formula; system; functional; remark; result
interstitial H near the Al2O3/GaAs(001) interface, the GaAs being As-terminated; 8.8 Å into the GaAs from interface 1, the upper As-terminated (001) face of GaAs against Al2O3, bonded to 1 As + 1 Ga at charge +1, bonded to 1 Ga at charge -1; r2SCAN meta-GGA; "one site in one model; one charge is only metastable; the same calculation in HSE06 missed its lab check"; trap energy E_T − E_V for the +1/0 transition, with respect to the GaAs valence band 0.94 eV
interstitial H near the HfO2/GaAs(001) interface, the GaAs being Ga-terminated; 0.1 Å into the GaAs from interface 2, the lower cation-terminated (001) face of GaAs against HfO2, bonded to 1 O at charge +1, bonded to 1 Ga + 1 Hf at charge -1; HSE06 hybrid DFT; "one site in one model; this method missed its lab check"; "trap energy E_T − E_V for the +1/-1 transition, with respect to the GaAs valence band 1.04 eV; energy from the +1/-1 defect transition level up to the GaAs CBM 0.21 eV; (+1/-1) charge transition level above the VBM of amorphous HfO2 3.24 eV; depth of the (+1/-1) defect level below the conduction band edge of amorphous HfO2 2.31 eV"